Simulation summary

When Ba3SrO4 (barium strontium oxide) [Pm-3m, cubic] (shear strain of +3% between the [110] and [001] directions) is calculated with r2SCAN+SOC, the energy difference ΔE with respect to the unstrained lattice is 2.175 meV/atom and the σ_shear is 1.142 GPa. When La4Ti3O12 (lanthanum titanium oxide) [R-3, rhombohedral] (+2.25% isotropic strain within the (0001) plane) is calculated with PET-OMAD-S (machine-learned potential) (remark: doubtful: the cells may differ in a second way, such as a distortion that only some of them made, so their differences needn't come from the stated change), the energy difference ΔE with respect to the unstrained lattice is 32.91 meV/atom and the average of the two in-plane principal stresses (tension taken as positive) is 2.059 GPa. When GeSi3 [I-42d, tetragonal] (+3% [100] uniaxial strain, lateral dimensions fixed) is calculated with Tersoff (force field), the energy difference ΔE with respect to the unstrained lattice is 7.996 meV/atom and the σ_uniaxial (tensile > 0) is 4.080 GPa. We ran GFN1-xTB (tight binding) on rutile ruthenium(IV) oxide (shear strain of +3.6% between the [110] and [001] directions) and found that its energy difference ΔE with respect to the unstrained lattice is 3.186 meV/atom and its σ_shear is 2.665 GPa.